First-principles data

Calculations on a free-standing 4.04 nm thick (110) film of W in Im-3m (18 atomic layers, 300 K, current along [001]) with PBEsol + non-self-consistent spin-orbit coupling on rescaled r2SCAN geometries (remark: not checked against measurements) yield a ballistic electrical conductance per unit transverse length of 48.5 G₀/nm, a ballistic electrical conductance divided by cross-section area of 0.936 ×10¹⁵ S/m², a ballistic G/A as a fraction of the bulk value of 1.05 and a conductivity normalised by its bulk value at the same constant τ of 0.953. With RPBE on rescaled r2SCAN geometries, we obtain for a freestanding 1.11 nm (0001) film of MoP in P-6m2, No. 187 (conduction along [11-20] at 300 K, ordered array of 5.5 nitrogen adatoms per nm² on the upper face of 7 atomic layers ending in molybdenum on both sides) (remark: not checked against measurements) a ballistic electrical conductance per unit transverse length of 6.63 G₀/nm, a ballistic electrical conductance divided by cross-section area of 0.459 ×10¹⁵ S/m², a ballistic G/A as a fraction of the bulk value of 0.759, a conductivity normalised by its bulk value at the same constant τ of 0.318 and a ballistic conductance ratio G/G_clean (same crystallographic direction) of 0.718. With DFT (r2SCAN), we obtain for a freestanding 0.73 nm (11-20) film of WC in P-6m2, No. 187 (thickness 5 ML, temperature 300 K, current direction [1-100]) (remark: not checked against measurements; magnetic here, unlike the bulk, perhaps spuriously; functionals differ widely on its moments) a Sharvin conductance per unit width with EF shifted by -0.2 eV of 3.28 G₀/nm, a Sharvin conductance per unit width with EF shifted by -0.1 eV of 3.05 G₀/nm, a Sharvin conductance per unit width with EF shifted by +0.1 eV of 2.86 G₀/nm and a Sharvin conductance per unit width with EF shifted by +0.2 eV of 3.48 G₀/nm. Calculations on a free-standing 1.94 nm thick (100) film of RhAl in Pm-3m (13 atomic layers, both faces Al-terminated, 300 K, current along [011]) with RPBE on rescaled r2SCAN geometries (remark: not checked against measurements) yield a ballistic electrical conductance per unit transverse length of 13.9 G₀/nm, a ballistic electrical conductance divided by cross-section area of 0.550 ×10¹⁵ S/m², a ballistic G/A as a fraction of the bulk value of 1.31, a conductivity normalised by its bulk value at the same constant τ of 0.982 and a majority-spin ballistic conductance fraction G_maj/(G_maj + G_min) of 62 %. With DFT (r2SCAN), we obtain for a freestanding 1.1 nm (111) film of TiN in Fm-3m, No. 225 (9 atomic layers thick, Ti-terminated top and bottom, current in the [10-1] direction at 300 K) (remark: not checked against measurements; magnetic here, unlike the bulk, perhaps spuriously) a Sharvin conductance per unit width with EF shifted by -0.2 eV of 8.30 G₀/nm, a Sharvin conductance per unit width with EF shifted by -0.1 eV of 9.04 G₀/nm, a Sharvin conductance per unit width with EF shifted by +0.1 eV of 9.56 G₀/nm and a Sharvin conductance per unit width with EF shifted by +0.2 eV of 11.0 G₀/nm. With DFT (r2SCAN), we obtain for a freestanding 0.69 nm (111) film of TiAl in P4/mmm, No. 123 (3 atomic layers thick, transport along [1-10] at 300 K, indices refer to the four-atom unit cell) (remark: not checked against measurements; magnetic here, unlike the bulk, perhaps spuriously; functionals differ widely on its moments) a Sharvin conductance per unit width with EF shifted by -0.2 eV of 4.29 G₀/nm, a Sharvin conductance per unit width with EF shifted by -0.1 eV of 3.83 G₀/nm, a Sharvin conductance per unit width with EF shifted by +0.1 eV of 3.75 G₀/nm and a Sharvin conductance per unit width with EF shifted by +0.2 eV of 4.38 G₀/nm. With PBEsol on rescaled r2SCAN geometries, we obtain for a freestanding 0.66 nm (100) film of Ta in Im-3m, No. 229 (thickness 4 ML, temperature 300 K, current direction [011]) (remark: not checked against measurements) a ballistic electrical conductance per unit transverse length of 7.47 G₀/nm, a ballistic electrical conductance divided by cross-section area of 0.882 ×10¹⁵ S/m², a ballistic G/A as a fraction of the bulk value of 0.492 and a conductivity normalised by its bulk value at the same constant τ of 0.271. Calculations on a free-standing 0.68 nm thick (100) film of Mo3Al in Pm-3n (5 atomic layers, both faces Al/Mo-terminated, 300 K, current along the more conductive in-plane <100> axis) with DFT (r2SCAN) (remark: not checked against measurements; magnetic here, unlike the bulk, perhaps spuriously; functionals differ widely on its moments) yield a Sharvin conductance per unit width with EF shifted by -0.2 eV of 8.29 G₀/nm, a Sharvin conductance per unit width with EF shifted by -0.1 eV of 7.00 G₀/nm, a Sharvin conductance per unit width with EF shifted by +0.1 eV of 6.19 G₀/nm and a Sharvin conductance per unit width with EF shifted by +0.2 eV of 7.02 G₀/nm. With PBEsol + non-self-consistent spin-orbit coupling on rescaled r2SCAN geometries, we obtain for a free-standing 0.56 nm thick (100) film of PtSi in Pnma (8 atomic layers, both faces Si-terminated and cut 0.96 Å above the next Pt layer, 300 K, current along [010]) (remark: not checked against measurements) a ballistic electrical conductance per unit transverse length of 5.06 G₀/nm, a ballistic electrical conductance divided by cross-section area of 0.702 ×10¹⁵ S/m², a ballistic G/A as a fraction of the bulk value of 1.73 and a conductivity normalised by its bulk value at the same constant τ of 1.37. Calculations on a free-standing 0.71 nm thick (100) film of CoSi2 in Fm-3m (5 atomic layers, both faces Si-terminated, with 7.1 O atoms/nm² adsorbed in an ordered layer on the top face, 300 K, current along [011]) with PBEsol on rescaled r2SCAN geometries (remark: not checked against measurements) yield a Sharvin conductance per unit width with EF shifted by -0.2 eV of 6.22 G₀/nm, a Sharvin conductance per unit width with EF shifted by -0.1 eV of 6.53 G₀/nm, a Sharvin conductance per unit width with EF shifted by +0.1 eV of 5.69 G₀/nm and a Sharvin conductance per unit width with EF shifted by +0.2 eV of 5.95 G₀/nm. With PBEsol on rescaled r2SCAN geometries, we obtain for a freestanding 0.66 nm (111) film of Rh in Fm-3m, No. 225 (3 atomic layers thick, top surface covered by an ordered chlorine overlayer at 8 atoms nm⁻², T = 300 K, current ∥ [1-21]) (remark: not checked against measurements; the adsorbed atoms are so close that they probably repel and overlap) a Sharvin conductance per unit width with EF shifted by -0.2 eV of 15.0 G₀/nm, a Sharvin conductance per unit width with EF shifted by -0.1 eV of 14.9 G₀/nm, a Sharvin conductance per unit width with EF shifted by +0.1 eV of 13.4 G₀/nm and a Sharvin conductance per unit width with EF shifted by +0.2 eV of 13.6 G₀/nm. With PBEsol + non-self-consistent spin-orbit coupling on rescaled r2SCAN geometries, we obtain for a freestanding 1.05 nm (110) film of RuAl in Pm-3m, No. 221 (thickness 5 ML, temperature 300 K, current direction [1-10]) (remark: not checked against measurements; functionals differ widely on its moments) a ballistic electrical conductance per unit transverse length of 11.8 G₀/nm, a ballistic electrical conductance divided by cross-section area of 0.869 ×10¹⁵ S/m², a ballistic G/A as a fraction of the bulk value of 0.650 and a conductivity normalised by its bulk value at the same constant τ of 0.479. Calculations on a freestanding 1.09 nm (110) film of Ir in Fm-3m, No. 225 (8 atomic layers thick, top surface covered by an ordered hydrogen overlayer at 9.5 atoms nm⁻², T = 300 K, current ∥ [001]) with PBEsol on rescaled r2SCAN geometries (remark: not checked against measurements) yield a Sharvin conductance per unit width with EF shifted by -0.2 eV of 14.1 G₀/nm, a Sharvin conductance per unit width with EF shifted by -0.1 eV of 16.1 G₀/nm, a Sharvin conductance per unit width with EF shifted by +0.1 eV of 13.2 G₀/nm and a Sharvin conductance per unit width with EF shifted by +0.2 eV of 15.0 G₀/nm. With PBEsol + non-self-consistent spin-orbit coupling on rescaled r2SCAN geometries, we obtain for a freestanding 1.19 nm (10-10) film of Os in P6_3/mmc, No. 194 (thickness 10 atomic layers, two Os-terminated surfaces, each cut 0.79 Å above the underlying layer, T = 300 K, I ∥ [1-210]) (remark: not checked against measurements; functionals differ widely on its moments) a Sharvin conductance per unit width with EF shifted by -0.2 eV of 17.8 G₀/nm, a Sharvin conductance per unit width with EF shifted by -0.1 eV of 18.4 G₀/nm, a Sharvin conductance per unit width with EF shifted by +0.1 eV of 18.2 G₀/nm and a Sharvin conductance per unit width with EF shifted by +0.2 eV of 18.4 G₀/nm. With DFT (r2SCAN), we obtain for a free-standing 0.32 nm thick (11-20) film of Pd2Si in P-62m (5 atomic layers, unlike faces with the top one Pd-terminated and cut 0.44 Å above the next Pd layer, 300 K, current along [1-100]) (remark: not checked against measurements) a Sharvin conductance per unit width with EF shifted by -0.2 eV of 1.54 G₀/nm, a Sharvin conductance per unit width with EF shifted by -0.1 eV of 1.39 G₀/nm, a Sharvin conductance per unit width with EF shifted by +0.1 eV of 2.33 G₀/nm and a Sharvin conductance per unit width with EF shifted by +0.2 eV of 2.59 G₀/nm. Calculations on a freestanding 1.24 nm (111) film of NiSi2 in Fm-3m, No. 225 (12 atomic planes, both sides ending in Si 0.78 Å above the adjacent Ni plane as cut, ordered F overlayer adsorbed on the upper side at 8 atoms nm⁻², current in the [10-1] direction at 300 K) with DFT (r2SCAN) (remark: not checked against measurements) yield a Sharvin conductance per unit width with EF shifted by -0.2 eV of 7.62 G₀/nm, a Sharvin conductance per unit width with EF shifted by -0.1 eV of 7.32 G₀/nm, a Sharvin conductance per unit width with EF shifted by +0.1 eV of 7.04 G₀/nm and a Sharvin conductance per unit width with EF shifted by +0.2 eV of 8.28 G₀/nm. Calculations on a freestanding 1.12 nm (110) film of Mo in Im-3m, No. 229 (5 atomic layers thick, top surface covered by an ordered fluorine overlayer at 7.1 atoms nm⁻², T = 300 K, current ∥ [001]) with RPBE on rescaled r2SCAN geometries (remark: not checked against measurements) yield a Sharvin conductance per unit width with EF shifted by -0.2 eV of 15.4 G₀/nm, a Sharvin conductance per unit width with EF shifted by -0.1 eV of 15.3 G₀/nm, a Sharvin conductance per unit width with EF shifted by +0.1 eV of 15.2 G₀/nm and a Sharvin conductance per unit width with EF shifted by +0.2 eV of 15.5 G₀/nm. Calculations on a freestanding 0.84 nm (001) film of NiSi in Pnma, No. 62 (12 atomic planes, both sides ending in Si 0.59 Å above the adjacent Ni plane as cut, ordered N overlayer adsorbed on the upper side at 5.9 atoms nm⁻², current in the [100] direction at 300 K) with DFT (r2SCAN) (remark: not checked against measurements) yield a Sharvin conductance per unit width with EF shifted by -0.2 eV of 4.13 G₀/nm, a Sharvin conductance per unit width with EF shifted by -0.1 eV of 4.66 G₀/nm, a Sharvin conductance per unit width with EF shifted by +0.1 eV of 4.54 G₀/nm and a Sharvin conductance per unit width with EF shifted by +0.2 eV of 4.87 G₀/nm. Calculations on a freestanding 0.98 nm (100) film of PtAl in P2_13, No. 198 (8 atomic layers, both surfaces Al/Pt-terminated and cut 0.92 Å above the next Al/Pt plane, T = 300 K, transport along the lower-conductivity in-plane <100> direction) with DFT (r2SCAN) (remark: not checked against measurements) yield a Sharvin conductance per unit width with EF shifted by -0.2 eV of 4.78 G₀/nm, a Sharvin conductance per unit width with EF shifted by -0.1 eV of 5.19 G₀/nm, a Sharvin conductance per unit width with EF shifted by +0.1 eV of 5.36 G₀/nm and a Sharvin conductance per unit width with EF shifted by +0.2 eV of 5.07 G₀/nm. Calculations on a freestanding 2.28 nm (110) film of Cu in Fm-3m, No. 225 (thickness 18 ML, temperature 300 K, current direction [1-10]) with RPBE on rescaled r2SCAN geometries (remark: not checked against measurements) yield a ballistic electrical conductance per unit transverse length of 33.5 G₀/nm, a ballistic electrical conductance divided by cross-section area of 1.11 ×10¹⁵ S/m², a ballistic G/A as a fraction of the bulk value of 0.994 and a conductivity normalised by its bulk value at the same constant τ of 0.948. Calculations on a free-standing 0.66 nm thick (111) film of ZrN in Fm-3m (5 atomic layers, both faces Zr-terminated, 300 K, current along [1-21]) with PBEsol on rescaled r2SCAN geometries (remark: not checked against measurements) yield a ballistic electrical conductance per unit transverse length of 5.81 G₀/nm, a ballistic electrical conductance divided by cross-section area of 0.686 ×10¹⁵ S/m², a ballistic G/A as a fraction of the bulk value of 0.596, a conductivity normalised by its bulk value at the same constant τ of 0.188 and a majority-spin ballistic conductance fraction G_maj/(G_maj + G_min) of 34 %. Calculations on a freestanding 1.17 nm (001) film of MoSi2 in I4/mmm, No. 139 (9 atomic planes, both sides ending in Si 1.29 Å above the adjacent Mo plane as cut, ordered F overlayer adsorbed on the upper side at 9.7 atoms nm⁻², current in the [010] direction at 300 K) with RPBE on rescaled r2SCAN geometries (remark: not checked against measurements) yield a Sharvin conductance per unit width with EF shifted by -0.2 eV of 6.06 G₀/nm, a Sharvin conductance per unit width with EF shifted by -0.1 eV of 5.38 G₀/nm, a Sharvin conductance per unit width with EF shifted by +0.1 eV of 5.86 G₀/nm and a Sharvin conductance per unit width with EF shifted by +0.2 eV of 6.03 G₀/nm. With RPBE on rescaled r2SCAN geometries, we obtain for a freestanding 0.71 nm (111) film of Al3Sc in Pm-3m, No. 221 (3 atomic layers thick, top surface covered by an ordered nitrogen overlayer at 3.5 atoms nm⁻², T = 300 K, current ∥ [1-21]) (remark: not checked against measurements) a Sharvin conductance per unit width with EF shifted by -0.2 eV of 4.14 G₀/nm, a Sharvin conductance per unit width with EF shifted by -0.1 eV of 4.16 G₀/nm, a Sharvin conductance per unit width with EF shifted by +0.1 eV of 3.45 G₀/nm and a Sharvin conductance per unit width with EF shifted by +0.2 eV of 3.53 G₀/nm. Calculations on a freestanding 0.62 nm (100) film of Au in Fm-3m, No. 225 (thickness 3 ML, temperature 300 K, current direction [011]) with PBEsol + non-self-consistent spin-orbit coupling on rescaled r2SCAN geometries (remark: not checked against measurements) yield a ballistic electrical conductance per unit transverse length of 7.93 G₀/nm, a ballistic electrical conductance divided by cross-section area of 1.00 ×10¹⁵ S/m², a ballistic G/A as a fraction of the bulk value of 1.09 and a conductivity normalised by its bulk value at the same constant τ of 1.08.